Computed values

the CCHCO* fragmentation step giving CHC* + CO* on an Ir(100) slab was studied in rev-vdW-DF2 (remark: this method missed its lab check), where its activation barrier from the adsorbed reactant equals 0.25 eV. the reaction Ru(Me-amd)2(CO)2* → Ru(Me-amd)2(CO)* + CO* on Ru(10-15) precovered with 1.8 Me-amd per nm² (1.69 nm² cell, Me-amd: N,N'-dimethylacetamidinate) was studied in optB88-vdW//rev-vdW-DF2 (remark: the same calculation in rev-vdW-DF2 missed its lab check on clean surfaces' barriers), where its activation barrier from the adsorbed reactant equals 0.59 eV. Within rev-vdW-DF2, the reaction Co(cyclo[C(CHCH3)CHCHCHCH])(EtCp)* → Co(EtCp)* + cyclo[C(CHCH3)CHCHCHCH]* on Si-terminated CoSi2(111) precovered with 16.1 Si per nm² (1.49 nm² cell) (remark: this method missed its lab check on clean surfaces' barriers; DFT didn't follow the whole path) is found to have an activation barrier from the adsorbed reactant of 1.76 eV and a reverse activation barrier from the separately adsorbed products of 3.06 eV. Within RPBE//rev-vdW-DF2, CF(ads) → C(ads) + F(ads) on Rh(100) is found to have an activation barrier from the adsorbed reactant of 1.00 eV. Within r2SCAN+rVV10//rev-vdW-DF2, the reaction MoH2(EtCp)2* → MoH2(cyclo[C(CH2CH2)CHCHCHCH])(EtCp)* + H* on Mo(110) precovered with 9.1 NH per nm² (slab cell with a surface area of 1.75 nm²) (remark: the same calculation in rev-vdW-DF2 missed its lab check on clean surfaces' barriers; the layer rearranges into a higher form than its reference, and a lower one may exist; an adsorbate's ring lies on the surface, and has nearly left its metal; the layer has a lower arrangement that the search missed; the program warned about an electronic state) is found to have an activation barrier from the adsorbed reactant of 1.16 eV. Within optB88-vdW//rev-vdW-DF2, the reaction Hf(CH3O)(MeCp)2(CH3)* → Hf(MeCp)2(CH3)* + CH3O* on Hf/N-terminated HfN(100) (remark: the same calculation in rev-vdW-DF2 missed its lab check) is found to have an activation barrier from the adsorbed reactant of 1.00 eV and an energy of the transition state relative to the gas-phase reactant of -1.52 eV. Within optB88-vdW//rev-vdW-DF2, the reaction CH2OH* → HCHO* + H* on Al/Ru-terminated RuAl(110) (remark: the same calculation in rev-vdW-DF2 missed its lab check) is found to have an activation barrier from the adsorbed reactant of 0.68 eV. Within rev-vdW-DF2, the reaction Ni(CH2CHCH2)(Cp)* → Ni(CH2CHCH2)* + (Cp)* on Ni/Si-terminated NiSi(111) precovered with 7.8 Ni per nm² (slab cell with a surface area of 1.16 nm²) (remark: this method missed its lab check on clean surfaces' barriers; an adsorbed state may be short-lived; only an estimate, as no saddle converged) is found to have an activation barrier from the adsorbed reactant of 0.08 eV. the reaction SiF2I2* → SiF2I* + I* on Si-terminated ZrSi2(021) (axes c < a < b) was studied in RPBE//rev-vdW-DF2 (remark: the saddle has no imaginary mode on a rigid slab; the saddle is mainly another motion than the bond's breaking; the reactant is unbound in this method, so this means little), where its activation barrier from the adsorbed reactant equals 0.19 eV.